We ran DD-RSH-CAM on KLu2NbO6 (R3, #146) and found that its calculated VBM–CBM gap is 6.78 eV. We ran r²SCAN on NaKS (P4/nmm, #129) (remark: doubtful) and found that its hole effective mass (harmonic mean over directions) is 1.751 m_e.